| Compound | System | Theory | Remark | lg(k/s⁻¹) for the reaction starting from the adsorbed state, 250 °C |
|---|---|---|---|---|
| non-crystalline SiO2 with 4.1 surface OH groups per square nanometer | reaction O-H* + HfCp2Cl2 → O-Hf(C5H5)Cl2* + CpH (HfCp2Cl2 = dichlorobis(cyclopentadienyl)hafnium) at a full inhibitor layer of bis(dimethylamino)dimethylsilane (bound by SiMe2(NMe2)2 + H* → SiC4H12N* + C2H7N; 2.1 per nm²), 1.45 nm² surface unit cell, gas-phase pressure of 10 Pa | transition-state theory on HSE06-D3(BJ)//r²SCAN+rVV10 | not checked against measurements; one patch of a glass that a learned potential made; the slab has a lower form; with estimated vibrations | -13.7 |
| amorphous Si3N4 with 4.3×10¹⁴ cm⁻² NH2 and 4.3×10¹⁴ cm⁻² NH | reaction [C2H3O2]* + Hf(NO3)4 → NO3* + [C2H3O2]Hf(NO3)3 at a full inhibitor layer of acetic acid (bound by AcOH + NH2* → C2H3O2* + NH3; 4.3 per nm²), less one molecule per cell,, 1.16 nm² surface unit cell, gas-phase pressure of 10 Pa | transition-state theory on ωB97M-V//r²SCAN+rVV10 | not checked against measurements; from a constrained structure, not a true saddle; its edge-sharing tetrahedra may be unusually reactive; one patch of a glass that a learned potential made; the slab has a lower form; with estimated vibrations | -9.6 |